Simulation summary

Ag5PdSe5 (space group C2/m, #12); r²SCAN; shortest Pd–Se distance 2.49 Å; shortest Ag–Se distance 2.55 Å
C32H28N2S4 (space group P-1, #2); r²SCAN+rVV10; shortest C–H distance 1.08 Å; shortest C–N distance 1.33 Å; NN C–C separation 1.39 Å; shortest C–S distance 1.76 Å
Ca3Mg3InGa2 (space group P-62m); r²SCAN; shortest Mg–In distance 2.95 Å; shortest Mg–Ga distance 2.97 Å; shortest Ca–Ga distance 3.17 Å
CrCu3S2Te2 (space group Cmm2, #35); r²SCAN; shortest Cr–S distance 2.21 Å; shortest Cu–S distance 2.28 Å; shortest Cr–Te distance 2.55 Å
Ba3Cu3Zn8 (space group Immm, #71); r²SCAN; shortest Cu–Zn distance 2.44 Å; NN Zn–Zn separation 2.47 Å; shortest Ba–Cu distance 3.15 Å; shortest Ba–Zn distance 3.40 Å
Au4CaZn9 (space group I4/mcm, #140); r²SCAN; NN Zn–Zn separation 2.55 Å; shortest Au–Zn distance 2.58 Å; shortest Ca–Zn distance 3.55 Å
K2PuHfS4 (space group P2/m); r²SCAN; shortest Hf–S distance 2.58 Å; shortest Pu–S distance 2.80 Å; shortest K–S distance 3.08 Å
Br5FePb (space group C2/c, #15); r²SCAN+U+rVV10; shortest Fe–Br distance 2.36 Å; shortest Pb–Br distance 2.90 Å
BaIr3Si7 (space group R-3c); r²SCAN; shortest Ir–Si distance 2.45 Å; shortest Ba–Ir distance 3.16 Å
Mg3HfRh4 (space group P4/mmm); r²SCAN; shortest Hf–Rh distance 2.71 Å; shortest Mg–Rh distance 2.71 Å
Cu3FeSc4 (space group P4/mmm, #123); r²SCAN; shortest Sc–Fe distance 2.77 Å; shortest Sc–Cu distance 2.79 Å
half-Heusler IrSnTa; r²SCAN; shortest Ir–Sn distance 2.68 Å; shortest Ta–Ir distance 2.68 Å
TbWO4Br (space group P-1); r²SCAN; shortest W–O distance 1.76 Å; shortest Tb–O distance 2.27 Å; shortest Tb–Br distance 2.91 Å
In5Sr2Zn3 (space group P-4m2, #115); r²SCAN; shortest Zn–In distance 2.65 Å; NN Zn–Zn separation 2.70 Å; NN In–In separation 2.98 Å; shortest Sr–Zn distance 3.49 Å
La6P5S (space group C2/m); r²SCAN+rVV10; shortest La–P distance 2.98 Å; shortest La–S distance 3.03 Å
Ag3CsEr2Te5 (space group Cmcm, #63); r²SCAN+rVV10; shortest Ag–Te distance 2.75 Å; shortest Er–Te distance 3.04 Å; shortest Cs–Te distance 3.77 Å
Hf3NP (space group Cmcm, #63); r²SCAN; shortest Hf–N distance 2.19 Å; shortest Hf–P distance 2.59 Å
O4RhSb (space group Cmmm, #65); r²SCAN; shortest Sb–O distance 1.96 Å; shortest Rh–O distance 2.02 Å
CuLa2S5Ti (space group Cmc2_1, #36); r²SCAN; shortest Cu–S distance 2.26 Å; shortest Ti–S distance 2.35 Å; shortest La–S distance 2.89 Å
BMg2PPd6 (space group P-1, #2); r²SCAN; shortest Pd–B distance 2.05 Å; shortest Pd–P distance 2.29 Å; shortest Mg–Pd distance 2.68 Å
Co2RhSe12Ta4 (space group C2/m, #12); r²SCAN+rVV10; shortest Co–Se distance 2.36 Å; shortest Rh–Se distance 2.42 Å; shortest Ta–Se distance 2.51 Å
Mg30NiO32Sr (space group P4/mmm, #123); r²SCAN+U; shortest Mg–O distance 1.95 Å; shortest Ni–O distance 1.96 Å; shortest Sr–O distance 2.29 Å
Ba2Pd3Ag (space group R-3m); r²SCAN; shortest Pd–Ag distance 2.83 Å; shortest Ba–Pd distance 3.30 Å
GaTi2Zn (space group P4/mmm, #123); r²SCAN; NN Ti–Ti separation 2.78 Å; shortest Zn–Ga distance 2.78 Å
CrNi6Sb (space group P4/mmm, #123); r²SCAN; shortest Cr–Ni distance 2.49 Å; NN Ni–Ni separation 2.49 Å; shortest Ni–Sb distance 2.56 Å
Ca3Ni7Si2 (space group R-3m, #166); r²SCAN; shortest Ni–Si distance 2.27 Å; NN Ni–Ni separation 2.51 Å; shortest Ca–Si distance 2.98 Å; shortest Ca–Ni distance 2.99 Å
BiF3 (space group Cmcm); r²SCAN+rVV10; shortest Bi–F distance 2.27 Å
YCu3Au2 (space group P6/mmm); r²SCAN; NN Cu–Cu separation 2.59 Å; shortest Cu–Au distance 2.63 Å; shortest Y–Au distance 3.00 Å
Al2Pd3 (space group I4/mmm, #139); r²SCAN; shortest Pd–Al distance 2.53 Å
C9H13N5O6 (space group P-1, #2); r²SCAN+rVV10; NN C–C separation 1.38 Å
In2IrY6 (space group Amm2, #38); r²SCAN; shortest Y–Ir distance 2.82 Å; shortest Y–In distance 3.27 Å
AgTi2Zn (space group P4mm, #99); r²SCAN; shortest Ag–Zn distance 2.72 Å; shortest Ti–Zn distance 2.80 Å; NN Ti–Ti separation 2.82 Å